{"formula": "Mo(110), with half a layer of O in threefold hollows (2×1)", "case": "reaction MoO2Cl2 → MoO2Cl* + Cl* at a full inhibitor layer of butanethiol (bound by BuSH → C4H9S* + ½ H2; 5.0 per nm²), 1.82 nm² cell", "xc": "r²SCAN+rVV10", "remark": "not checked against measurements; the inhibitors move aside, over an unknown barrier", "reaction energy (from the separated reactants to the adsorbed products) [eV]": -0.18}
{"formula": "a-HfO2 with an OH site density of 6.7 sites/nm²", "case": "reaction O-H* + MoO2Cl2 → O-MoO2Cl* + HCl at a full inhibitor layer of bis(dimethylamino)dimethylsilane (bound by SiMe2(NMe2)2 + H* → SiC4H12N* + C2H7N; 1.7 per nm²), less one molecule per cell,, 1.19 nm² cell", "xc": "HSE06-D3(BJ)//r²SCAN+rVV10", "remark": "not checked against measurements; one patch of a glass that a learned potential made", "reaction energy (from the separated reactants to the adsorbed products) [eV]": -1.36, "reaction energy (from the separated reactants to the separated products) [eV]": -0.80}
{"formula": "bare (100) face of TiN", "case": "reaction TiCl4 → TiCl3* + Cl* at a full inhibitor layer of acetylacetone (enol) (bound by Hacac → C5H7O2* + ½ H2; 3.4 per nm²), less one molecule per cell,, 1.78 nm² cell, gas at 10 Pa", "xc": "transition-state theory on r²SCAN+rVV10", "remark": "not checked against measurements; from a constrained structure, not a true saddle; the adsorbed precursor is ionized, so this holds only at about one per cell; the rate leaves out the wait in a deeper state, so may be far too fast; the top may be a constrained point on the way into the layer; with estimated vibrations", "log10 of the prefactor of the reaction from the adsorbed state in s⁻¹ (250 °C)": 11.5, "log10 of the rate constant of the reaction from the adsorbed state in s⁻¹ (250 °C)": 13.0}
{"formula": "clean W(110)", "case": "reaction [C4H9S]* + MoO2Br2 → Br* + [C4H9S]MoO2Br* at a full inhibitor layer of butanethiol (bound by BuSH → C4H9S* + ½ H2; 6.1 per nm²), less one molecule per cell,, 1.48 nm² cell", "xc": "r²SCAN+rVV10", "remark": "not checked against measurements; the reference layer relaxed to a lower form; the top may be a constrained point on the way into the layer", "transition-state energy (relative to the separated reactants) [eV]": -0.59}